Simulation summary

3C-carborundum [F-43m], Mn-for-Si substitution, 3C polytype, charge 0, spin 3/2, about Cs symmetry, nucleus: Si with 4 C at 1.88 to 1.89 Å, 3.09 Å from the atom with the most spin, mean of 2 alike, the lower in isotropic coupling's size of 2 such / hybrid DFT (HSE06) / Voronoi atomic spin population ρ: 0.008 electrons / site-projected net spin of s character (PAW sphere): 0.004 electrons / Np↑ − Np↓ in the atom's PAW sphere: 0.006 electrons / integrated d spin density inside the atomic PAW sphere: -0.003 electrons
monoclinic hafnium(IV) oxide, complex formed by a Sn-for-Hf substitution and Cu at an interstitial site, charge +2, spin 1/2, about C1 symmetry, nucleus: Sn with 7 O at 2.03 to 2.37 Å and 1 Cu at 2.53 Å, part of the defect, 2.53 Å from the atom with the most spin / DD-PBE0 on HSE06 geometries / Voronoi atomic spin population ρ: -0.003 electrons
diamond cubic elemental silicon, complex formed by substitutional Zn and Co at an interstitial site, charge 0, spin 1/2, about Cs symmetry, nucleus: Co with 1 Zn at 2.40 Å and 9 Si at 2.46 to 2.84 Å, part of the defect and with the most spin / r2SCAN on HSE06 geometries (remark: the ground state is unsure; may be spin-contaminated) / Voronoi atomic spin population ρ: 1.471 electrons
ZB indium monophosphide, Au-for-In substitution, charge +1, spin 3/2, about Td symmetry, nucleus: Au with 4 P at 2.45 to 2.46 Å, part of the defect and with the most spin / hybrid DFT (HSE06) (remark: the ground state is unsure) / Voronoi atomic spin population ρ: 0.467 electrons / site-projected net spin of s character (PAW sphere): -0.019 electrons / Np↑ − Np↓ in the atom's PAW sphere: 0.111 electrons / integrated d spin density inside the atomic PAW sphere: 0.299 electrons
HfZrO4 [Pc], C on O's site next to N on O's site, polar orthorhombic phase, Hf and Zr in alternate (001) planes, charge 0, spin 1/2, on the O site with 2 Hf and 2 Zr at a mean 2.19 Å and the O site with 2 Hf and 2 Zr at a mean 2.19 Å, about C1 symmetry, nucleus: Hf with 6 O at 2.03 to 2.39 Å and 1 C at 2.60 Å, 2.6 Å from the atom with the most spin / hybrid DFT (HSE06) / Voronoi atomic spin population ρ: 0.048 electrons / site-projected net spin of s character (PAW sphere): 0.001 electrons / Np↑ − Np↓ in the atom's PAW sphere: 0.003 electrons / integrated d spin density inside the atomic PAW sphere: 0.030 electrons
beta-trisilicon tetranitride, complex formed by a Si-on-N antisite and a Ti-for-Si substitution, charge +2, spin 3/2, on the N site with 3 Si at a mean 1.74 Å, about Cs symmetry, nucleus: Si with 4 N at 1.72 to 1.79 Å, 3.5 Å from the atom with the most spin, mean of 2 alike / DD-PBE0 on HSE06 geometries (remark: the ground state is unsure) / Voronoi atomic spin population ρ: 0.004 electrons
diamond (carbon), complex formed by substitutional Mg and substitutional Sn, charge -1, spin 1/2, about C1 symmetry, nucleus: Mg with 9 C at 1.82 to 2.07 Å and 1 Sn at 2.30 Å, part of the defect, 1.82 Å from the atom with the most spin / PBEsol on HSE06 geometries / Voronoi atomic spin population ρ: 0.018 electrons